First-principles data

r2SCAN predicts that orthorhombic VFeP (Pnma) (NM calculation) has a bulk modulus of 264 GPa.

r2SCAN gives MnCuH2 (P4/mmm) a volume of 8.0 Å³/atom.

r2SCAN gives monoclinic AgSbF8 (C2/m) a volume of 14.4 Å³/atom.

r2SCAN+rVV10 gives orthorhombic CaBi2 (Cmcm) a magnetic moment of 0.00 μB/atom.

r2SCAN gives tetragonal BaRhSn (P4/nmm) a formation energy of -0.64 eV/atom.

HSE06, on r2SCAN's cells predicts that cubic Li3YO3 (Pm-3m) has a HSE06 gap's slope with pressure of -24.1 meV per GPa and a slope of the HSE06 band gap with the logarithm of the volume of 2.55 eV.

r2SCAN+rVV10 predicts that monoclinic P8Cl (C2/m) has a volume of 20.6 Å³/atom.

PBE predicts that rhombohedral SrHfO3 (R-3c) has a calculated band gap of 4.14 eV. Experiment gives SrHfO3 (cubic perovskite, Pm-3m) a band gap of 6.1 eV.

r2SCAN+rVV10 gives rhombohedral CsK2Au3As2 (R-3m) a bulk modulus of 28 GPa.

r2SCAN predicts that KCd3InO5 (P2/m) has a magnetic moment of 0.00 μB/atom.

HSE06+D3 gives tetragonal LuOCl (P4/nmm) a calculated band gap of 6.66 eV.

r2SCAN predicts that orthorhombic SbPO4 (Fddd) has a density of 3.04 g/cm³, an energy above competing phases of 48 meV/atom and a cohesive energy of 4.86 eV/atom. Experimentally, SbPO4 (P21/m) has a density of 4.45 g/cm³ (X-ray density).

r2SCAN gives trigonal Li6CaPb2 (P-3m1) a bulk modulus of 27 GPa.

HSE06 predicts that orthorhombic MgMnSe2 (Pna21) has a calculated band gap of 3.53 eV.

HSE06 gives orthorhombic Ra2Ba3Br10 (Amm2) a calculated least direct gap of 4.87 eV.

r2SCAN predicts that tetragonal Na4SrSI4 (I4/mmm) has a density of 3.74 g/cm³, an energy above competing phases of 48 meV/atom and a cohesive energy of 3.04 eV/atom.

r2SCAN+U predicts that monoclinic CdVF4 (P2/c) has a largest atomic moment of 2.28 μB, a magnetisation of 0.00 T and a lead of parallel spins over the best other order of -2 meV per magnetic atom.

r2SCAN gives TiCrSi (P-62m) a density of 5.11 g/cm³, a cohesive energy of 4.83 eV/atom and a states at Fermi level of 0.32 per eV per atom.

r2SCAN+U predicts that orthorhombic BaNiF4 (Cmc21) has a density of 5.16 g/cm³ and an energy above competing phases of 2 meV/atom.

r2SCAN predicts that rhombohedral WBO3 (R-3c) has a volume of 10.0 Å³/atom.

r2SCAN predicts that cubic Ba2ScReO6 (Fm-3m) has a volume of 13.6 Å³/atom.

PBE predicts that monoclinic Er2RhGe2 (C2/m) (remark: 4f levels left out) has a calculated band gap of 0.00 eV.

r2SCAN+rVV10 gives Rb2ZrBr6 (Fm-3m) a formation energy of -1.86 eV/atom.

r2SCAN+U gives K2Li3Mn3O8 (C2) a formation energy of -1.82 eV/atom.

r2SCAN+rVV10 gives monoclinic ordered BaTa2Se2.5S1.5 (Cm) a shear modulus of 38 GPa and a Young's modulus of 98 GPa.

r2SCAN+rVV10 predicts that hexagonal K3Mn2OsH9 (P63/mmc) has a largest atomic moment of 3.64 μB, a magnetisation of 0.00 T and a lead of parallel spins over the best other order of -143 meV per magnetic atom.

r2SCAN predicts that hexagonal HfZr2VAl3 (P-6m2) has a magnetic moment of 0.16 μB/atom.

r2SCAN predicts that cubic Zr4Ru7Ge6 (Im-3m) has a magnetic moment of 0.00 μB/atom.

HSE06 gives orthorhombic UO2Cl2 (Pnma) a calculated band gap of 3.43 eV.

r2SCAN+rVV10 predicts that hexagonal CdO (P63/mmc) has a magnetic moment of 0.00 μB/atom.

r2SCAN gives trigonal Na3LuF6 (P-31c) a formation energy of -3.50 eV/atom.

r2SCAN predicts that tetragonal UFeGa5 (P4/mmm) has a largest atomic moment of 2.26 μB, a magnetisation of 0.00 T, a size of the spin polarisation at Fermi level of 0.0 % and a lead of parallel spins over the best other order of -215 meV per magnetic atom.